r²SCAN+rVV10 run on DyCsSeS (space group R3m) finished: ρ = 5.61 g/cc, decomposition energy (negative if stable) = 8 meV/atom
r²SCAN run on LiAgSe (lithium silver selenide) (space group F-43m) finished: ρ = 5.33 g/cc, decomposition energy (negative if stable) = 26 meV/atom, cohesive energy (E_coh) = 3.08 eV atom⁻¹
r²SCAN+rVV10 run on (H3O)NO3 (space group R3) finished: ρ = 1.92 g/cc, decomposition energy (negative if stable) = 9 meV/atom, cohesive energy (E_coh) = 3.63 eV atom⁻¹; vs measured: (H3O)NO3 (solid, Pna21): density 1.764 g/cm³ (194 K)
r²SCAN run on AgScZr2Te6 (silver scandium zirconium telluride) (space group P312) finished: ρ = 6.00 g/cc, cohesive energy (E_coh) = 4.19 eV atom⁻¹
r²SCAN+rVV10 run on RbCsSiTe3 (space group C2/m) finished: ρ = 4.15 g/cc, decomposition energy (negative if stable) = 12 meV/atom
r²SCAN+rVV10 run on vanadyl trifluoride (space group Imm2) finished: ρ = 3.38 g/cc, decomposition energy (negative if stable) = 19 meV/atom, cohesive energy (E_coh) = 4.96 eV atom⁻¹; vs measured: VOF3 (phase not stated): density 2.459 g/cm³ (293 K, pycnometry)
r²SCAN+U run on Y7Ni8AlF40 (yttrium nickel aluminum fluoride) (space group P2) finished: ρ = 4.00 g/cc, decomposition energy (negative if stable) = 91 meV/atom
r²SCAN+U run on CaMn2O4 (space group Pnma) finished: ρ = 4.67 g/cc, decomposition energy (negative if stable) = 46 meV/atom; vs measured: CaMn2O4 (marokite, Pbcm): density 4.64 g/cm³ (single crystal)